{"compound": "Ga2PtLa6 (11-20) surface", "space_group": "P-62m, no. 189", "method": "r2SCAN", "surface energy per unit area [J m⁻²]": 0.9}